Crystal & Space group & Case & Method & Remark & Result & observed \\
\hline
C15 ScAl$_2$ & - & +1.5% biaxial strain in the (001) plane & DFT (PBEsol) & - & ρ$_{calc}$ 3.008 g/cm3; mean nearest-neighbour (NN) spacing 2.821 Å; shortest Sc nearest-neighbour distance 3.115 Å; d$_{max}$ from Sc to its first coordination shell 3.286 Å; perpendicular strain ε$_⊥$ along the (001) normal -0.570 % & unstrained ScAl2 (Fd-3m): density 3.017 g/cm³ (X-ray density) \\
Re1 S1 Te1 & P$\bar{3}$m1 & - & PBE+D3(BJ) & - & density of states within about 0.2 eV of the Fermi energy 0.677 states/eV per atom & - \\
Co3 Cu1 & P4/mmm & - & DFT (PBEsol) & - & polycrystalline longitudinal elastic wave velocity v$_l$ 5.993 km s⁻¹; transverse wave speed c$_T$ in a polycrystalline solid 3.103 km s⁻¹; Θ$_D$ (elastic) 470.4 K & - \\
S1 Se1 Zr1 & - & 2D form & BLYP+SOC & doubtful & EA 4.91 eV & - \\